formula & space group & method & volume [A^3/atom] \\
\hline
triclinic C40H34N4 & P-1 & r2SCAN+rVV10 & 9 \\
orthorhombic Sc-Fe-Al compound ScFe5Al7 & Imm2 & DFT (r2SCAN) & 14 \\
monoclinic Pd-Pt-In compound Pd5Pt2In2 & C2/m & DFT (r2SCAN) & 16 \\
BiCuIrO6 & Pc & DFT (r2SCAN) & 12 \\